First-principles data

- SnGe3Se4 in Pm, monoclinic, biaxial ε∥ = +3%, (001) plane: rev-vdW-DF2 hole eff. mass (directional harmonic avg.) 0.543 mₑ, strain-induced change in total energy 10.41 meV per atom, half-trace of the in-plane stress tensor (compression negative) 2.155 GPa
- K2CdSiSe4 in I-4, tetragonal: GGA-PBE (remark: doubtful) hole eff. mass (directional harmonic avg.) 1.842 mₑ
- Pb2ZrHfO6 in I4mm, tetragonal: GGA-PBE hole eff. mass (directional harmonic avg.) 0.545 mₑ
- Ta2O5 in Pmm2, orthorhombic, +3.6% biaxial strain in (001), no Poisson relaxation: PW91 hole eff. mass (directional harmonic avg.) 1.869 mₑ
- SnPbSi2O8 in Imm2, orthorhombic, at a pressure of 5 GPa: r²SCAN hole eff. mass (directional harmonic avg.) 1.453 mₑ
- MgZnSn2O6 in R3, rhombohedral: GGA-PBE hole eff. mass (directional harmonic avg.) 2.162 mₑ
- ScAlO3 in I4/mcm, tetragonal: DFT-LDA (remark: doubtful) hole eff. mass (directional harmonic avg.) 1.108 mₑ
- TlGaF4 in I-4m2, tetragonal: GGA-PBEsol hole eff. mass (directional harmonic avg.) 1.245 mₑ, Hill shear modulus 9.61 GPa, Hill-averaged Young's modulus 25.43 GPa, C11 49.60 GPa, C12 16.10 GPa
- HgZn5Se6 in Pm, monoclinic, +2% biaxial strain in (001), no Poisson relaxation: mBJ hole eff. mass (directional harmonic avg.) 0.455 mₑ
- In4GaAl3N8 in Cm, +0.5% biaxial strain in the (001) plane: GGA-PBE hole eff. mass (directional harmonic avg.) 0.384 mₑ, strain-induced change in total energy 0.509 meV per atom, half-trace of the in-plane stress tensor (compression negative) 1.330 GPa
- Li2CdTa2O7 in I4/mmm, tetragonal: LAK (remark: doubtful) hole eff. mass (directional harmonic avg.) 1.977 mₑ
- W3MoS6Se2 in P3m1, trigonal, uniaxial strain ε = +3% along [11-20]: optB88-vdW hole eff. mass (directional harmonic avg.) 0.754 mₑ, strain-induced change in total energy 10.14 meV per atom, uniaxial tensile stress (negative in compression) 5.521 GPa
- zinc-blende BAs: DFT-LDA hole eff. mass (directional harmonic avg.) 0.233 mₑ
- rutile SnO2 in P42/mnm, tetragonal: DFT-LDA hole eff. mass (directional harmonic avg.) 1.359 mₑ
- InB3N4 in P-43m, cubic: RPBE (remark: doubtful) hole eff. mass (directional harmonic avg.) 0.986 mₑ
- ScAsO4 in I-4, tetragonal, keeping the ScPO4 lattice: r²SCAN (remark: doubtful) hole eff. mass (directional harmonic avg.) 3.605 mₑ
- Pb2Sn2SeSTe2 in Pm, monoclinic, biaxial ε∥ = +1%, (001) plane: GGA-PBE (remark: doubtful: the gap is so narrow that the bands may be inverted) hole eff. mass (directional harmonic avg.) 0.115 mₑ
- GdBiV2O8 in I-4m2: GGA-PBE hole eff. mass (directional harmonic avg.) 1.354 mₑ, maximum site-projected spin moment 6.837 μB
- CsNa2CuTe2 in P4mm, tetragonal: DFT-LDA hole eff. mass (directional harmonic avg.) 0.341 mₑ
- AgSbBr4 in P3m1, trigonal: DFT-LDA hole eff. mass (directional harmonic avg.) 1.153 mₑ
- SnGeO2 in Cmc21: rev-vdW-DF2 hole eff. mass (directional harmonic avg.) 1.008 mₑ
- YSc2In2N5 in R3m, rhombohedral, uniaxial strain ε = +0.75% along [11-20]: GGA-PBEsol hole eff. mass (directional harmonic avg.) 0.407 mₑ, strain-induced change in total energy 0.610 meV per atom, uniaxial tensile stress (negative in compression) 2.234 GPa
- Pb2SnTiO6 in R3m, rhombohedral: GLLB-SC hole eff. mass (directional harmonic avg.) 0.980 mₑ
- Li2ZrWO6 in R3, rhombohedral, biaxial ε∥ = -1.5%, (0001) plane: GGA-PBE hole eff. mass (directional harmonic avg.) 2.093 mₑ, strain-induced change in total energy 3.666 meV per atom, half-trace of the in-plane stress tensor (compression negative) -3.268 GPa
- MgTa2O6 in P42/mnm, tetragonal: GGA-PBE hole eff. mass (directional harmonic avg.) 1.916 mₑ
- rutile-type CaBr2, uniaxial strain ε = -2% along [110]: rSCAN hole eff. mass (directional harmonic avg.) 1.562 mₑ
- NaLiSi2 in C2/c: GGA-PBE hole eff. mass (directional harmonic avg.) 1.038 mₑ
- LaYLu2O6 in Pm, monoclinic, uniaxial strain ε = +1% along [100]: revPBE hole eff. mass (directional harmonic avg.) 1.099 mₑ
- Ti2Si3C5 in R3m, rhombohedral, biaxial ε∥ = +2.4%, (0001) plane: r²SCAN hole eff. mass (directional harmonic avg.) 2.139 mₑ, strain-induced change in total energy 17.08 meV per atom, half-trace of the in-plane stress tensor (compression negative) 9.699 GPa
- 6H-SiC: r²SCAN+D4 hole eff. mass (directional harmonic avg.) 0.600 mₑ [experiment: hole mass 1 m_e (6H)]
- Rb2SeCl3I3 in R3m, rhombohedral, at a pressure of 6 GPa: DFT-LDA hole eff. mass (directional harmonic avg.) 0.661 mₑ
- Li2TaNbO6 in R-3, at 8 GPa: GGA-PBE (remark: doubtful) hole eff. mass (directional harmonic avg.) 1.673 mₑ